Computed values

r²SCAN+rVV10 run on non-crystalline Si3N4 with 4.3 surface NH2 and 4.3 surface NH per square nanometer, reaction N-H* + HfCp(NMe2)3 → N-Hf(C5H5)(NMe2)2* + HNMe2 (HfCp(NMe2)3 = (cyclopentadienyl)tris(dimethylamido)hafnium) at a full inhibitor layer of hexafluoroacetylacetone (enol) (bound by Hhfac + NH2* → C5HO2F6* + NH3; 1.7 per nm²), surface cell area 1.16 nm² (remark: an unconfirmed saddle; one patch of a glass that a learned potential made; the slab has a lower form) finished: Bader atomic charge of the H atom taking part in the reaction, at the transition state = 0.43 e, Bader atomic charge of the Hf atom taking part in the reaction, at the transition state = 2.37 e